DFT results

Q: What does r²SCAN-D4//ωB97X-D3(BJ) give for Cl⁺ fragment ion production via e⁻ + V(CF3)Cl3 → V(CF3)Cl2 + Cl⁺ + 2e⁻ in the gas phase (remark: not checked against measurements)?
A: The 0 K thermochemical limit for the reaction is 16.72 eV.

Task: estimate the PBE0-D3(BJ)//ωB97X-D3(BJ) result for the gas-phase dissociative ionization e⁻ + HfCl3(Me-amd) → HfCl2(Me-amd) + Cl⁺ + 2 e⁻ (Me-amd: N,N'-dimethylacetamidinato) (remark: not checked against measurements).
Answer: 0 K thermochemical limit for the reaction 18.12 eV

Q: What does ωB97M-V//ωB97X-D3(BJ) give for the dissociation of an isolated ScI2 molecule into ScI and I⁻ upon capture of a free electron (remark: not checked against measurements; a ground state's spin is unsure)?
A: The 0 K thermochemical limit for the reaction is 0.73 eV.

Q: What does B2GP-PLYP-D3(BJ)//ωB97X-D3(BJ) give for the polar dissociation of an isolated CH2SH molecule to HSCH⁺ and H⁻ by electron impact (parent molecule: sulfanylmethyl radical) (remark: not checked against measurements)?
A: The 0 K thermochemical limit for the reaction is 11.81 eV.